{"compound": "HgLi2SiTe4", "space_group": "I-4", "method": "HSE06 with spin-orbit coupling", "computed energy gap [eV]": 2.08}
{"compound": "MnO2", "space_group": "P-31m", "method": "HSE06", "computed energy gap [eV]": 2.10, "expt.": "MnO2 (pyrolusite, P42/mnm): band gap 0.25 eV"}
{"compound": "Pt4Si", "space_group": "P-421c", "method": "r²SCAN", "computed energy gap [eV]": 0.00}
{"compound": "Au3Cs4Sn", "space_group": "I-43m", "method": "HSE06", "computed energy gap [eV]": 1.31}